Simulation summary

crystal & symmetry & system & functional & remark & result \\
\hline
Ba2HfPbO6 & No. 123 & (001) biaxial strain, ε = +1.5% & SCAN & doubtful & directionally averaged hole effective mass (harmonic mean) 1.556 mₑ \\
KLiTe & No. 129 & (001) biaxial strain, ε = +1.5% & LDA & doubtful & directionally averaged hole effective mass (harmonic mean) 0.589 mₑ \\
Ge3Si7 & No. 160 & - & GGA-PBE & - & directionally averaged hole effective mass (harmonic mean) 0.152 mₑ \\
YTaO4 (yttrium tantalate) & No. 115 & - & LDA & - & directionally averaged hole effective mass (harmonic mean) 1.399 mₑ \\
wurtzite aluminum nitride & - & +2% axial strain in the [0001] direction & mBJ & - & directionally averaged hole effective mass (harmonic mean) 0.850 mₑ \\
K2MgHfO4 & No. 12 & +1% axial strain in the [001] direction & GGA-PBE & doubtful & directionally averaged hole effective mass (harmonic mean) 2.086 mₑ \\
Ti2N2O & Cmc21 & - & GGA-PBE & doubtful & directionally averaged hole effective mass (harmonic mean) 2.021 mₑ \\
HfZr3S8 & No. 121 & - & GFN1-xTB (tight binding) & doubtful & directionally averaged hole effective mass (harmonic mean) 1.105 mₑ \\
W3MoS8 & Imm2 & -1% biaxial strain in the (010) plane & GFN1-xTB (tight binding) & - & directionally averaged hole effective mass (harmonic mean) 1.039 mₑ \\
BaPbSn2O6 & No. 121 & (001) biaxial strain, ε = +1.5% & GGA-PBE & doubtful & directionally averaged hole effective mass (harmonic mean) 1.532 mₑ \\
CdZn4SSe4 & Imm2 & - & r²SCAN & - & directionally averaged hole effective mass (harmonic mean) 0.294 mₑ \\
LiSbSe2 & P3m1 & - & GGA-PBE & - & directionally averaged hole effective mass (harmonic mean) 0.064 mₑ \\
Pb2TeS & No. 115 & - & PW91 & doubtful: the gap is so narrow that the bands may be inverted & directionally averaged hole effective mass (harmonic mean) 0.571 mₑ \\
Ba4Ti3O10 & No. 64 & -1.2% axial strain in the [010] direction & GGA-PBEsol & - & directionally averaged hole effective mass (harmonic mean) 1.611 mₑ; ΔE vs. the undeformed cell 1.482 meV/atom; applied uniaxial stress (σ > 0 for tension) -2.746 GPa \\
LiH2OCl & No. 63 & - & WC & doubtful & directionally averaged hole effective mass (harmonic mean) 1.361 mₑ \\
Al2AsSb & No. 160 & - & GGA-PBE & - & directionally averaged hole effective mass (harmonic mean) 0.177 mₑ; isotropic shear modulus μ (Hill approximation) 33.07 GPa; polycrystalline Young's modulus (Hill) 82.93 GPa; C11 104.7 GPa; C12 33.30 GPa \\
GeC2O6 & C2 & - & GGA-PBE & - & directionally averaged hole effective mass (harmonic mean) 2.063 mₑ \\
WMoSSe3 & No. 156 & -1% axial strain in the [11-20] direction & PBE+D3(BJ) & - & directionally averaged hole effective mass (harmonic mean) 0.860 mₑ; ΔE vs. the undeformed cell 1.220 meV/atom; applied uniaxial stress (σ > 0 for tension) -1.998 GPa \\
Ge3C5 & Cm & - & optB88-vdW & doubtful & directionally averaged hole effective mass (harmonic mean) 0.373 mₑ \\
MoSSe & No. 187 & - & PBE+D3(BJ) & - & directionally averaged hole effective mass (harmonic mean) 0.790 mₑ \\
Cd3ZnSe4 & No. 8 & - & revPBE+D3(BJ) & - & directionally averaged hole effective mass (harmonic mean) 0.223 mₑ \\
K2NaCl3 & No. 139 & (001) biaxial strain, ε = -3% & r²SCAN & - & directionally averaged hole effective mass (harmonic mean) 1.824 mₑ \\
HfTiGe2O8 & No. 6 & +0.8% axial strain in the [010] direction & GGA-PBE & doubtful & directionally averaged hole effective mass (harmonic mean) 3.479 mₑ \\
LiBPbO4 & No. 82 & - & r²SCAN & - & directionally averaged hole effective mass (harmonic mean) 2.555 mₑ \\